DFT results

[DFT (r2SCAN)] amorphous InGaZnO4 generated with a cooling rate of 3 K/ps, O atom (bonded to 2 In and 2 Zn; 3.83 Å from the defect) at interstitial H (charge -1; as a hydroxyl; nearest metals Ga at 2.4 Å, Ga at 2.4 Å, Zn at 2.5 Å, In at 3.1 Å and In at 3.2 Å) (remark: not checked against measurements; a learned potential made the glass; metals trap two of the electrons, and in HSE06 such forms are almost never as stable as charge +1; includes a lasting rearrangement of the glass; without the cell's charged background, about 0.2 eV higher per unit of positive charge; with the core hole its sign may differ): initial-state O 1s binding energy relative to the average for oxygen in the defect-free film = 0.30 eV, O 1s binding energy shift in the initial-state approximation, relative to the same atom without the defect = 0.00 eV